Computed values

tetragonal SiS2, +0.8% equibiaxial strain in (001) by PET-OMat-S (machine-learned potential) → lowest optical phonon at the zone centre (negative if imaginary) 106.6 cm⁻¹, mean lattice thermal conductivity at 300 K 12.01 W/(m K), lattice thermal conductivity across the c axis at 300 K 11.59 W/(m K), lattice thermal conductivity along the c axis at 300 K 12.85 W/(m K), mean lattice thermal conductivity at 300 K with a single isotope of each element 12.18 W/(m K)